Cs2MgH4 (I4/mmm) by r2SCAN+rVV10 → total magnetic moment per atom 0.00 Bohr magnetons per atom
orthorhombic CsMo2SbO8 (Pcc2, orthorhombic) by r²SCAN → total magnetic moment per atom 0.00 Bohr magnetons per atom
tetragonal SrTh2N2F4 (P4/nmm, tetragonal) by r²SCAN → total magnetic moment per atom 0.00 Bohr magnetons per atom
RaGa2 (P6/mmm) by r²SCAN → total magnetic moment per atom 0.00 Bohr magnetons per atom
rhombohedral SrB2H6 (R3m, rhombohedral) by optB86b-vdW → total magnetic moment per atom 0.00 Bohr magnetons per atom
rhombohedral RbTaB6O12 (R-3c, rhombohedral) by r2SCAN+rVV10 → total magnetic moment per atom 0.00 Bohr magnetons per atom
BaPtH4 (C2/c) by r2SCAN+rVV10 → total magnetic moment per atom 0.00 Bohr magnetons per atom
Ni5Te4 (Pmm2) by r²SCAN → total magnetic moment per atom 0.00 Bohr magnetons per atom